Q: What does r²SCAN+rVV10 give for a surface Cu atom (bonded to 9 Cu, and to S of the adsorbate; 0.1 Å above the adsorbate-free surface's top heavy atom; one of 2 alike) beside the adsorbed product of the step EtSH → SEt* + H* (EtSH dissociates at a bond to H) on bare Cu(111) surface (coverage 1.14 per nm²) (remark: the product may have lower forms)?
A: The shortest bond length Cu-Cu is 2.48 Å, the longest bond length Cu-Cu is 2.62 Å and the bond length Cu-S (to the adsorbate) is 2.25 Å.